DFT results

According to PBEsol on rescaled r2SCAN geometries, cleavage through a sheet of As on Si sites in the (111) plane of CoSi2 (Fm-3m) (fluorite-type structure, 2.05 As per nm² or 1 per 4 primitive cells of the plane, neutral cell, cut between atomic planes 1.53 Å apart, with Si outermost on both sides) (remark: not checked against measurements) has a change in unrelaxed cleavage energy per As atom with respect to the pristine crystal of -1.31 eV, an ideal cleavage strength (rigid separation, estimated at the opening where the r2SCAN stress peaks) of 26.1 GPa and a relative shift of the maximum traction from the pure-crystal value, estimated at the opening of maximum traction in r2SCAN of -10.5 %.